{"formula": "the reaction SiHCl3* → SiHCl2* + Cl* on Si-terminated TaSi2(10-12) precovered with 7.9 Br per nm²", "case": "1.53 nm² cell", "xc": "harmonic transition-state theory on RPBE//rev-vdW-DF2", "remark": "the layer has a lower arrangement that the search missed; the surface itself rearranges; the layer rearranges into a higher form than its reference, and a lower one may exist; may include a further rebuilding of the surface; only an estimate, as no saddle converged", "log10 of the reactive sticking probability at 300 °C, assuming no blocking by the layer": -37.7}
{"formula": "clean (001) surface of monoclinic ZrO₂", "case": "ordered monolayer of the sulfonic acid C12H26O3S (R-SO3H → RSO3* + H*, R = dodecyl, H* on a surface anion), packing density 3.73 molecules/nm², 1 per supercell", "xc": "rev-vdW-DF2", "remark": "not checked against measurements; the surface may rebuild to a lower form", "reaction energy per molecule relative to the uncoated surface and gas-phase molecules (negative = favorable) [eV]": -3.65, "area-normalized reaction energy with respect to the uncoated substrate and the vapor (negative values favorable) [eV/nm²]": -13.6}
{"formula": "amorphous indium-gallium oxide (2:1 In:Ga)", "case": "O atom (bonded to 4 In at 2.07 to 2.32 Å), sample 4, generated by quenching, no defect introduced", "xc": "r2SCAN", "remark": "such values missed their lab check; a learned potential made the glass", "¹⁷O C_Q [MHz]": -2.57, "EFG asymmetry parameter η": 0.50}
{"formula": "4H-silicon carbide", "sg": "P6₃mc", "case": "O_C–Ga_Si complex, 4H polytype, charge +1, on the Si site with 4 C at 1.89 to 1.90 Å and the C site with 4 Si at 1.88 to 1.90 Å, atom: Ga with 3 C at 1.94 Å and 1 O at 2.30 Å, part of the defect", "xc": "r2SCAN", "ground-state q_Bader(Ga) [e]": 1.27}
{"formula": "α-aluminum oxide", "sg": "R3̄c", "case": "Si_Al–C_Al complex, charge -1, C1 symmetry, local vibrational mode: the 4th highest of 5", "xc": "r2SCAN", "remark": "its lab check passed, but had no case like this", "harmonic vibrational frequency [cm⁻¹]": 946, "harmonic LVM frequency (defect carbon as ¹³C instead of ¹²C) [cm⁻¹]": 929, "wavenumber ν̃ in the harmonic approximation (Si-30 replacing Si-28 on the defect's Si site) [cm⁻¹]": 945}
{"formula": "amorphous indium-gallium oxide (1:1 In:Ga)", "case": "O atom (bonded to 2 In and 1 Ga at 1.92 to 2.10 Å), sample 6, generated by quenching, no defect introduced", "xc": "HSE06 on r2SCAN geometries", "remark": "such values missed their lab check; a learned potential made the glass", "¹⁷O C_Q [MHz]": 4.57}
{"formula": "beta-Si3N4", "sg": "P63/m", "case": "P on Si's site next to Ti on Si's site, charge -2, spin 1/2, about C1 symmetry, nucleus: Si with 4 N at 1.69 to 1.76 Å, 3.02 Å from the atom with the most spin", "xc": "PBEsol on HSE06 geometries", "Voronoi spin population of the atom [electrons]": 0.035}
{"formula": "bilayer of H-WSeTe (Se-W-Te from the bottom) in AbA BaB stacking", "case": "sites labeled bottom to top, uppercase for anions and lowercase for cations", "xc": "optB86b-vdW", "remark": "not checked against measurements", "valence-band maximum (VBM) vs. vacuum above the slab [eV]": -4.205, "conduction band edge Ec relative to the vacuum level on the upper side [eV]": -3.360}
{"formula": "Si(111), with one OH on each top Si atom", "case": "band of the antisymmetric C-H stretch of CH3 bonded to Si (6 modes per cell) at the reacting site after the step O-H* + SiMe3(NMe2) → O-SiMe3* + HNMe2, 1.2 nm² cell", "xc": "PBEsol", "remark": "an idealized termination; the product may have lower forms", "harmonic vibrational frequency (intensity-weighted average) [cm⁻¹]": 3031}
{"formula": "the reaction Ni(CH2CHCH2)(Cp)* → Ni(CH2CHCH2)* + (Cp)* on Ni-terminated δ-Ni2Si(100) (axes b < a < c) precovered with 1.9 CH2CHCH2 per nm²", "case": "1.05 nm² cell", "xc": "rev-vdW-DF2", "remark": "the layer rearranges into a higher form than its reference, and a lower one may exist", "r(Ni···C) of the scissile bond in the transition structure [Å]": 2.88, "magnitude of the TS imaginary frequency with the slab atoms held fixed [cm⁻¹]": 45, "net adsorbate charge at the transition state from Bader analysis [e]": -0.63, "ΔZPE‡ (forward) [eV]": -0.04}
{"formula": "SiMe3Cl adsorbed on bare TaC(100)", "case": "coverage 0.78 per nm², intact", "xc": "rev-vdW-DF2", "remark": "at best metastable, as a reacted form is lower in r2SCAN+rVV10", "shortest Cl(adsorbate)-Ta(surface) bond length [Å]": 2.83}
{"formula": "rutile SnO2", "sg": "P42/mnm", "case": "Ca on Sn's site, charge +1, spin 3/2, about Cs symmetry", "xc": "HSE06", "remark": "the ground state is unsure", "total calcium spin population [electrons]": -0.01, "total oxygen spin population [electrons]": 3.06, "total tin spin population [electrons]": -0.05}
{"formula": "CoCp2 adsorbed on bare Mo(110)", "case": "coverage 0.89 per nm², intact", "xc": "vdW-DF2", "remark": "partly dissociated, with a bond stretched by over 18%", "shortest Co(adsorbate)-Mo(surface) bond length [Å]": 2.40}
{"formula": "bare anatase TiO2(101)", "case": "intact adsorbed RuO4, coverage 0.86 per nm²", "xc": "r2SCAN on r2SCAN+rVV10 geometries", "ΔE_vac relative to the adsorbate-free surface [eV]": -0.38}
{"formula": "sub-surface interstitial B below Ni(111) in its ferromagnetic state", "case": "most stable subsurface site at depths of 2.15 to 4.3 Å, 2.1 B per nm²", "xc": "rev-vdW-DF2", "wavenumber ν̃ of the lowest of three localised boron vibrations in a static lattice [cm⁻¹]": 640, "intermediate frequency among the three frozen-host vibrational modes of the boron atom [cm⁻¹]": 642, "highest of the three B normal-mode frequencies in a rigid host [cm⁻¹]": 676}
{"formula": "CoSi2", "sg": "Fm-3m", "case": "fluorite-type structure, under a constant hydrostatic tension of 2 GPa, in shear on (001) along [110], other stresses relaxed, stress and strain counted from the hydrostatic state", "xc": "r2SCAN", "remark": "not checked against measurements; the structure may change to another form before the highest stress; in r2SCAN an instability sets in before the peak", "theoretical shear strength at the first true-stress peak [GPa]": 28.3, "shear strain (engineering) at peak stress [%]": 38.5}
{"formula": "a free-standing (101) film of 8 cation layers cut from polar orthorhombic (Pca21) HfO2", "case": "polar axis c, at +1.5% biaxial strain, bare", "xc": "r2SCAN+rVV10", "remark": "this method missed its lab check; it may have no barrier to the lower form; only metastable", "deviation of the cation interplanar spacing d_7,8 from its bulk value (planes indexed from the surface with positive polarization charge) [%]": -19.6}
{"formula": "cubic hafnium carbide", "sg": "Fm3̄m", "case": "vacancy-mediated migration of Ga, C sublattice, paired with V_C, rich limits at the elemental references or the onset of spontaneous vacancy formation, other compounds not considered", "xc": "r2SCAN", "remark": "this method missed its lab check; diffusion in real samples may be far faster", "Q with thermal equilibrium vacancies (Hf-rich limit) [eV]": 3.27, "Q with thermal equilibrium vacancies (C-rich limit) [eV]": 4.72}
{"formula": "clean Ta(110) surface", "case": "surface Ta atom (bonded to 10 Ta, and to O of the adsorbate; 0.1 Å above the adsorbate-free surface's top heavy atom; one of 2 alike) beside intact adsorbed iPrOH, 0.81 nm⁻² coverage", "xc": "PBEsol ΔSCF on r2SCAN+rVV10 geometries", "remark": "at best metastable, as a reacted form is lower", "Ta 4f7/2 core-level binding energy (CLBE, Fermi-level reference, aligned to one measured peak) [eV]": 22.07, "Ta 4f7/2 chemical shift referenced to the substrate's own Ta 4f7/2 line [eV]": 0.51}
{"formula": "Si vacancy (V_Si) near the SiO₂/4H-SiC(11̄00) interface", "case": "interface 2, 5.6 Å deep in SiC (4H polytype), site with C coordination number 4", "xc": "TASK", "remark": "one site in one model; the defect moves or rebonds away from this site; the same calculation in HSE06 missed its lab check", "thermodynamic charge-state transition energy (+2/+1) measured from the valence band top of 4H-SiC [eV]": 1.02, "thermodynamic charge-state transition energy (+1/-1) measured from the valence band top of 4H-SiC [eV]": 1.38}
{"formula": "NbAl3", "sg": "I4/mmm", "case": "D022 structure, in uniaxial strain normal to (001), lateral lattice held", "xc": "PBEsol", "σ_true at 1.2% tensile strain [GPa]": 3.30, "σ_true at 3% tensile strain [GPa]": 7.86, "σ_true at 6% tensile strain [GPa]": 14.4, "σ_true at 9% tensile strain [GPa]": 19.8, "σ_true at 12% tensile strain [GPa]": 24.0, "σ_true at 15% tensile strain [GPa]": 27.1}
{"formula": "cubic ruthenium aluminide", "sg": "Pm3̄m", "case": "Nb_Ru, element-rich limits at μi = μi(pure element) or where a vacancy formation energy reaches zero, other compounds neglected", "xc": "optB86b-vdW on r2SCAN geometries", "remark": "not checked against measurements", "Nb impurity formation energy in the Ru-rich limit, referenced to bulk Nb [eV]": 0.67, "Nb impurity formation energy in the Al-rich limit, referenced to bulk Nb [eV]": -0.59}
{"formula": "near-interface H interstitial in the o-HfO₂(100)/a-SiO₂ stack", "case": "site in a-SiO₂ at 1.9 Å from interface no. 1, bound to 1 O in the +1 state and to 1 Si in the -1 state", "xc": "r2SCAN", "remark": "one site in one model; a metastable level in HSE06; the H stays a proton, with its electrons on the stack's own atoms; the same calculation in HSE06 missed its lab check", "ε(+1/0) − E_VBM (orthorhombic HfO₂) [eV]": 4.89}
{"formula": "α-cristobalite SiO₂(101) with a single-silanol density of 4.9 nm⁻²", "case": "reaction O-Si(SiCl3)(OH)2* + H2O → O-Si(OH)3* + SiHCl3 (co-reactant's ligand exchange; following O-H* + Si2Cl6 → O-Si(SiCl3)Cl2* + HCl and then O-Si(SiCl3)Cl2* + H2O → O-Si(SiCl3)Cl(OH)* + HCl and then O-Si(SiCl3)Cl(OH)* + H2O → O-Si(SiCl3)(OH)2* + HCl; the grafted Si is bonded to one O of the surface; SiCl3 = trichlorosilyl), cell area 1.63 nm²", "xc": "transition-state theory on HSE06-D3(BJ)//r2SCAN+rVV10", "remark": "r2SCAN+rVV10 missed its lab check on barriers; a higher saddle may lie on the way", "common logarithm of the rate coefficient in s⁻¹ for reaction from the adsorbed state at T = 300 °C": 1.5, "common logarithm of the rate coefficient in s⁻¹ for reaction from the adsorbed state at T = 400 °C": 2.9}
{"formula": "hexagonal titanium silicon carbide", "sg": "P6₃/mmc", "case": "vacancy-mediated migration of Mn, occupying the Si lattice site, associated with a missing Si atom", "xc": "optB86b-vdW on r2SCAN geometries", "local magnetic moment on Mn in the transition state [Bohr magnetons]": 2.60}
{"formula": "a-InGaZnO₄", "case": "In atom (bonded to 5 O; 3.72 Å from the defect) at an O vacancy with one H 2.3 Å away (charge -1; as H on metal; the missing O was bonded to 1 In and 2 Ga; the metals nearest to the vacant site are Ga at 1.5 Å, Zn at 1.6 Å, Zn at 2.3 Å, Ga at 2.5 Å and Ga at 3.0 Å)", "xc": "r2SCAN", "remark": "such values missed their lab check, which had only other elements; a learned potential made the glass; metals trap two of the electrons, and in HSE06 such forms are almost never as stable as charge +1", "¹¹⁵In quadrupolar coupling constant C_Q [MHz]": 278, "EFG asymmetry parameter η": 0.87}
{"formula": "OH⁻-induced splitting of the Si–N bond of the water-solvated silicon nitride cluster SiF₃-NHSiF₃", "case": "associative alternative to the lowest reaction path identified, at 1 M etchant with 3 more explicit waters", "xc": "ωB97M-V/SMD//B3LYP-D4", "remark": "this method missed its lab check; ωB97M-V's Si-N barriers are far below those from measured etch rates", "ΔG‡(25 °C, largest rise from reactants or any earlier minimum) [kJ mol⁻¹]": 84.7}
{"formula": "AlF₃/Rh(100)", "xc": "r2SCAN+rVV10//rev-vdW-DF2", "remark": "the same calculation in rev-vdW-DF2 missed its lab check", "adsorption energy ΔE_ads (exothermic negative) [eV]": -1.73, "energy of formation from Al(s), HF(g) and H₂(g) [eV]": -5.52}
{"formula": "N_O near the a-HfO₂/a-InGaZn₄O₇ interface", "case": "2.9 Å from interface 2 in a-InGaZn₄O₇, coordinated by 1 Ga and 3 Zn", "xc": "TASK", "remark": "one site in one model; includes a wider rearrangement of the stack; not converged with the cell's size; its depth differs with its charge; the same calculation in HSE06 missed its lab check", "disproportionation energy U_eff for 2 D^q → D^(q+1) + D^(q−1), q = +4 [eV]": 1.20, "disproportionation energy U_eff for 2 D^q → D^(q+1) + D^(q−1), q = +3 [eV]": -0.02, "disproportionation energy U_eff for 2 D^q → D^(q+1) + D^(q−1), q = +2 [eV]": -0.12, "disproportionation energy U_eff for 2 D^q → D^(q+1) + D^(q−1), q = +1 [eV]": 0.26, "disproportionation energy U_eff for 2 D^q → D^(q+1) + D^(q−1), q = 0 [eV]": -0.25}
{"formula": "Pd_4 on single-layer MoSe₂", "case": "unreacted adsorbed state", "xc": "PBEsol", "remark": "the same calculation in r2SCAN+rVV10 missed its lab check", "energy of the heaped or upright form relative to the flat-lying form [eV]": -0.10}
{"formula": "CuAu-I ordered In₀.₅Ga₀.₅As", "sg": "P4̄m2", "case": "Si_In, In and Ga in alternate (001) planes (the real alloy is mostly random), charge +1, D2d symmetry, local vibrational mode: the 2nd highest of 2, 2-fold degenerate", "xc": "r2SCAN", "²⁸Si→³⁰Si isotope shift of the harmonic frequency for the defect's Si atom [cm⁻¹]": -9.7}
{"formula": "wurtzite aluminum nitride", "case": "Os_Al, charge -1, spin 1, about C3v symmetry, nucleus: Al with 4 N at 1.88 to 1.90 Å, 5.42 Å from the atom with the most spin, mean of 3 alike", "xc": "DD-PBE0 on HSE06 geometries", "remark": "the isotropic part lacks core polarization", "isotropic hyperfine parameter a for ²⁷Al [MHz]": 1.90, "b(²⁷Al) = (A∥ − A_iso)/2 [MHz]": 0.19}